PaSe4Th3 (space group I4/mmm, no. 139) by r2SCAN+rVV10 → states at the Fermi level per eV per atom of its element (Th 6d) 0.67, states at the Fermi level per eV per atom of its element (Th 5f) 0.41, states at the Fermi level per eV per atom of its element (Pa 6d) 0.69, states at the Fermi level per eV per atom of its element (Pa 5f) 2.43, states at the Fermi level per eV per atom of its element (Se 4p) 0.028
La2In3Ge3 (space group Pmmm) by r²SCAN → states at the Fermi level per eV per atom of its element (La 5d) 0.45, states at the Fermi level per eV per atom of its element (La 4f) 0.16, states at the Fermi level per eV per atom of its element (In 5s) 0.087, states at the Fermi level per eV per atom of its element (In 5p) 0.32, states at the Fermi level per eV per atom of its element (Ge 4s) 0.060, states at the Fermi level per eV per atom of its element (Ge 4p) 0.43
Sb5Sc6Se (space group C2/m, no. 12) by r²SCAN → states at the Fermi level per eV per atom of its element (Sc 3d) 0.37, states at the Fermi level per eV per atom of its element (Sb 5s) 0.001, states at the Fermi level per eV per atom of its element (Sb 5p) 0.064, states at the Fermi level per eV per atom of its element (Se 4p) 0.036
AlGeTa (space group C2/c, no. 15) by r²SCAN → states at the Fermi level per eV per atom of its element (Ta 5d) 0.61, states at the Fermi level per eV per atom of its element (Al 3p) 0.15, states at the Fermi level per eV per atom of its element (Ge 4s) 0.022, states at the Fermi level per eV per atom of its element (Ge 4p) 0.064
IrNi2Sc (space group P4/mmm, no. 123) by r²SCAN → states at the Fermi level per eV per atom of its element (Sc 3d) 0.36, states at the Fermi level per eV per atom of its element (Ni 3d) 0.59, states at the Fermi level per eV per atom of its element (Ir 5d) 0.77
CoCrRh2 (space group Pmmm, no. 47) by r²SCAN → states at the Fermi level per eV per atom of its element (Cr 3d) 0.74, states at the Fermi level per eV per atom of its element (Co 3d) 0.74, states at the Fermi level per eV per atom of its element (Rh 4d) 0.66
Ga4Rh3 (space group R-3m, no. 166) by r²SCAN → states at the Fermi level per eV per atom of its element (Rh 4d) 0.58, states at the Fermi level per eV per atom of its element (Ga 4s) 0.042, states at the Fermi level per eV per atom of its element (Ga 4p) 0.27
Ni2Pr2Sn (space group Immm, no. 71) by r²SCAN → states at the Fermi level per eV per atom of its element (Pr 5d) 0.82, states at the Fermi level per eV per atom of its element (Ni 3d) 0.47, states at the Fermi level per eV per atom of its element (Sn 5s) 0.037, states at the Fermi level per eV per atom of its element (Sn 5p) 0.38
Nb13Ru3 (space group Amm2, no. 38) by r²SCAN → states at the Fermi level per eV per atom of its element (Nb 4d) 0.54, states at the Fermi level per eV per atom of its element (Ru 4d) 0.43
Fe4GaSb12 (space group Im-3, no. 204) by r²SCAN → states at the Fermi level per eV per atom of its element (Fe 3d) 0.45, states at the Fermi level per eV per atom of its element (Ga 4s) 0.038, states at the Fermi level per eV per atom of its element (Ga 4p) 0.30, states at the Fermi level per eV per atom of its element (Sb 5s) 0.020, states at the Fermi level per eV per atom of its element (Sb 5p) 0.13
Cu8TeS4 (space group Cm) by r²SCAN → states at the Fermi level per eV per atom of its element (Cu 3d) 0.29, states at the Fermi level per eV per atom of its element (Te 5s) 0.012, states at the Fermi level per eV per atom of its element (Te 5p) 0.41, states at the Fermi level per eV per atom of its element (S 3p) 0.56
NbOsB (space group Pbam) by r²SCAN → states at the Fermi level per eV per atom of its element (Nb 4d) 0.51, states at the Fermi level per eV per atom of its element (Os 5d) 0.37, states at the Fermi level per eV per atom of its element (B 2p) 0.081